Calculated properties

| Compound | Space group | System | Theory | Remark | Result |
|---|---|---|---|---|---|
| substitutional Sb at the Zr site 4.3 Å below the Si-terminated ZrSi2(021) surface | - | axes c < a < b | rev-vdW-DF2 | this method missed its lab check on pure metals; reference state: metastable, as a structure with a displaced host atom lies lower | segregation energy relative to the equivalent site 4.6 Å below the surface (negative if this site is favored) 0.22 eV |
| Ru | #194 | interstitial boron at a coherent (10-12) twin boundary | r2SCAN | not checked against measurements; may be too low, as whole planes slid | segregation energy for the most stable site in the planar fault, with negative values meaning binding -0.981 eV |
| substitutional Al at the Ir site 0.8 Å below the Si-terminated IrSi(011) surface | - | lattice constants ordered b < a < c | r2SCAN+rVV10 on rescaled rev-vdW-DF2 geometries | the same calculation in rev-vdW-DF2 missed its lab check on pure metals; reference state: a whole plane shifted sideways, so it may depend on the slab's size | segregation energy relative to the equivalent site 3.5 Å below the surface (negative if this site is favored) -0.23 eV |
| Al | #225 | Au_Al at the unstable stacking fault along the 1/6[11-2] slip path on (111) | RPBE on r2SCAN geometries | not checked against measurements | segregation energy at the site closest to the fault plane (negative = bound) -0.034 eV |
| Pt | #225 | Pt-site Co at the (111) ISF | r2SCAN | not checked against measurements; this method probably overstates the magnetism | segregation energy at the site closest to the fault plane (negative = bound) 0.143 eV; E_seg at the most stable site near the fault, negative for binding -0.029 eV |
| Zr | #194 | P solute atom at an Zr lattice site near the I2 SF on (0001) | RPBE on r2SCAN geometries | not checked against measurements | segregation energy at the site closest to the fault plane (negative = bound) -0.446 eV |
| Cu | #225 | Cu-site Ta at the (111) ISF | PBEsol on r2SCAN geometries | not checked against measurements | segregation energy at the site closest to the fault plane (negative = bound) 0.014 eV; E_seg at the most stable site near the fault, negative for binding -0.027 eV |
| Ni in place of one Si atom 3.1 Å below the Ni-terminated δ-Ni2Si(100) surface | - | lattice constants ordered b < a < c | r2SCAN+rVV10 on rescaled rev-vdW-DF2 geometries | the same calculation in rev-vdW-DF2 missed its lab check on pure metals | segregation energy relative to the equivalent site 3.5 Å below the surface (negative if this site is favored) 0.30 eV |
| W | #229 | Ni_W at the (112) CTB | RPBE on r2SCAN geometries | not checked against measurements | segregation energy at the site closest to the fault plane (negative = bound) -0.116 eV; E_seg at the most stable site near the fault, negative for binding -0.564 eV |
| Rh | #225 | V_Rh at the (111) CTB (coherent twin boundary) | r2SCAN | not checked against measurements | segregation energy at the site closest to the fault plane (negative = bound) -0.138 eV |
| AlN | #186 | Ge_N at the (11-20) prismatic stacking fault, 1/2[1-101] shift, net charge -1 in units of the elementary charge | PBEsol on r2SCAN geometries | not checked against measurements | segregation energy at the site closest to the fault plane (negative = bound) -1.268 eV |
| Au | #225 | Cu_Au at the unstable stacking fault along the 1/6[11-2] slip path on (111) | PBEsol on r2SCAN geometries | not checked against measurements | segregation energy at the site closest to the fault plane (negative = bound) 0.051 eV; E_seg at the most stable site near the fault, negative for binding 0.000 eV |
| InAs | F-43m | B on In's site at the coherent twin boundary on (111), a rotation twin, charge 0 | HSE06 on r2SCAN geometries | not checked against measurements | segregation energy at the site closest to the fault plane (negative = bound) 0.043 eV; E_seg at the most stable site near the fault, negative for binding -0.019 eV |
| Si | #227 | Te_Si at the (111) extrinsic stacking fault, q = 0 | HSE06 on r2SCAN geometries (VASP) | not checked against measurements | segregation energy at the site closest to the fault plane (negative = bound) -0.069 eV; E_seg at the most stable site near the fault, negative for binding -0.109 eV |
| Sb in place of one Co atom 0.7 Å below the Si-terminated CoSi2(111) surface | - | Sb relaxes off the site | BEEF-vdW on rescaled rev-vdW-DF2 geometries | the same calculation in rev-vdW-DF2 missed its lab check on pure metals; the thin clean slab is slightly more stable with its upper planes slid; reference state: metastable, as a structure with a displaced host atom lies lower | segregation energy relative to the equivalent site 3.8 Å below the surface (negative if this site is favored) -2.75 eV |
| AlP | #216 | Al-site Mn at the (111) ISF, q = -1 | r2SCAN | not checked against measurements | dopant segregation energy at the site closest to the fault plane, taken from the side of the polar fault with the lower dopant energy, negative values meaning segregation is favored 0.019 eV; dopant segregation energy at the most favorable site near the fault, taken from the side of the polar fault with the lower dopant energy, negative values meaning segregation is favored -0.012 eV |